First-principles data

When Rh4YSr2Sb3 (space group P-4m2) is calculated with r2SCAN meta-GGA, the mean Bader basin volume (Sr) is 18.8 Å³, the mean Bader basin volume (Y) is 15.8 Å³, the mean Bader basin volume (Rh) is 23.7 Å³ and the mean Bader basin volume (Sb) is 25.4 Å³. When AsSF (space group P21/m) is calculated with r²SCAN+rVV10, the mean Bader basin volume (As) is 17.8 Å³, the mean Bader basin volume (S) is 28.8 Å³ and the mean Bader basin volume (F) is 15.2 Å³. We ran r2SCAN meta-GGA on Cs4TlCa3F12 (space group Im-3m) and found that its mean Bader basin volume (Cs) is 33.5 Å³, its mean Bader basin volume (Tl) is 19.2 Å³, its mean Bader basin volume (Ca) is 11.6 Å³ and its mean Bader basin volume (F) is 16.2 Å³. When C18H42N4O4 (space group P-1) is calculated with r²SCAN+rVV10, the mean Bader basin volume (C) is 7.6 Å³, the mean Bader basin volume (H) is 5.7 Å³, the mean Bader basin volume (O) is 16.0 Å³ and the mean Bader basin volume (N) is 16.7 Å³.